First-principles data

Within r2SCAN, Mg2TaPd9 in P4/mmm, #123 is found to have a mean Bader charge (Mg) of 1.61 e, a mean Bader charge (Ta) of 1.66 e and a mean Bader charge (Pd) of -0.54 e.
Within r2SCAN, HfZr2Co4As4 in Pm is found to have a mean Bader charge (Hf) of 1.64 e, a mean Bader charge (Zr) of 1.57 e, a mean Bader charge (Co) of -0.16 e and a mean Bader charge (As) of -1.04 e.
Rb4AuHBr2 in P2/m was studied in r2SCAN+rVV10, where its mean Bader charge (Rb) equals 0.81 e, its mean Bader charge (Au) equals -0.79 e, its mean Bader charge (H) equals -0.79 e and its mean Bader charge (Br) equals -0.83 e.
RbLaPtO3 in C2/m was studied in r2SCAN, where its mean Bader charge (Rb) equals 0.82 e, its mean Bader charge (La) equals 2.10 e, its mean Bader charge (Pt) equals 0.73 e and its mean Bader charge (O) equals -1.22 e.
Within r2SCAN, MnAu14Zn in Amm2, #38 is found to have a mean Bader charge (Mn) of 1.04 e, a mean Bader charge (Au) of -0.12 e and a mean Bader charge (Zn) of 0.60 e.
La3Ru8B6 in Fmmm, #69 was studied in r2SCAN, where its mean Bader charge (La) equals 1.48 e, its mean Bader charge (Ru) equals -0.31 e and its mean Bader charge (B) equals -0.33 e.
ZrRh4Zn2Si in P4/mmm was studied in r2SCAN, where its mean Bader charge (Zr) equals 1.72 e, its mean Bader charge (Rh) equals -0.78 e, its mean Bader charge (Zn) equals 0.35 e and its mean Bader charge (Si) equals 0.69 e.
CoNi3Ge2 in P-1, #2 was studied in r2SCAN, where its mean Bader charge (Co) equals 0.01 e, its mean Bader charge (Ni) equals -0.05 e and its mean Bader charge (Ge) equals 0.07 e.
C32H34N4O10 in P-1, #2 was studied in r2SCAN+rVV10, where its mean Bader charge (C) equals 0.41 e, its mean Bader charge (H) equals 0.13 e, its mean Bader charge (O) equals -1.22 e and its mean Bader charge (N) equals -1.30 e.
NbWIr6 in P4/mmm, #123 was studied in r2SCAN, where its mean Bader charge (Nb) equals 1.66 e, its mean Bader charge (W) equals 1.36 e and its mean Bader charge (Ir) equals -0.50 e.
PaTl2Po3 in C2/m was studied in r2SCAN+rVV10, where its mean Bader charge (Pa) equals 1.72 e, its mean Bader charge (Tl) equals 0.39 e and its mean Bader charge (Po) equals -0.83 e.
Dy2ZrS5 in Pnma, #62 was studied in r2SCAN, where its mean Bader charge (Dy) equals 1.97 e, its mean Bader charge (Zr) equals 2.19 e and its mean Bader charge (S) equals -1.22 e.
In2Ga4Al in Cmmm was studied in r2SCAN, where its mean Bader charge (In) equals 0.06 e, its mean Bader charge (Ga) equals -0.19 e and its mean Bader charge (Al) equals 0.62 e.
Within r2SCAN, CrCoNi2 in I-4m2, #119 is found to have a mean Bader charge (Cr) of 0.80 e, a mean Bader charge (Co) of -0.12 e and a mean Bader charge (Ni) of -0.34 e.
Within r2SCAN+rVV10, C2H10O3S in P21/c, #14 is found to have a mean Bader charge (C) of -0.20 e, a mean Bader charge (H) of 0.31 e, a mean Bader charge (O) of -1.30 e and a mean Bader charge (S) of 1.26 e.
Within r2SCAN, Li2CaCeS4 in P2/m, #10 is found to have a mean Bader charge (Li) of 0.91 e, a mean Bader charge (Ca) of 1.50 e, a mean Bader charge (Ce) of 1.96 e and a mean Bader charge (S) of -1.32 e.
Within r2SCAN, CaAu2 in P6/mmm, #191 is found to have a mean Bader charge (Ca) of 1.47 e and a mean Bader charge (Au) of -0.73 e.
Sn4SbAs5 in I4/mmm, #139 was studied in r2SCAN, where its mean Bader charge (Sn) equals 0.74 e, its mean Bader charge (Sb) equals 0.48 e and its mean Bader charge (As) equals -0.69 e.
Within r2SCAN, Mg3WPd12 in P4/mmm is found to have a mean Bader charge (Mg) of 1.61 e, a mean Bader charge (W) of 1.18 e and a mean Bader charge (Pd) of -0.50 e.
NbVW4Mo2 in P-4m2 was studied in r2SCAN, where its mean Bader charge (Nb) equals 0.79 e, its mean Bader charge (V) equals 0.84 e, its mean Bader charge (W) equals -0.36 e and its mean Bader charge (Mo) equals -0.09 e.
Within r2SCAN+rVV10, Ag3NbCl8 in C222, #21 is found to have a mean Bader charge (Ag) of 0.60 e, a mean Bader charge (Nb) of 2.42 e and a mean Bader charge (Cl) of -0.53 e.
La5RuZn2 in Pbam, #55 was studied in r2SCAN, where its mean Bader charge (La) equals 0.98 e, its mean Bader charge (Ru) equals -2.00 e and its mean Bader charge (Zn) equals -1.46 e.
potassium tin tribromide (KSnBr3) in Cmcm, #63 was studied in r2SCAN+rVV10, where its mean Bader charge (K) equals 0.85 e, its mean Bader charge (Sn) equals 1.20 e and its mean Bader charge (Br) equals -0.68 e.
CuCoGaO4 in Imma, #74 was studied in r2SCAN+U, where its mean Bader charge (Cu) equals 1.40 e, its mean Bader charge (Co) equals 1.41 e, its mean Bader charge (Ga) equals 2.00 e and its mean Bader charge (O) equals -1.20 e.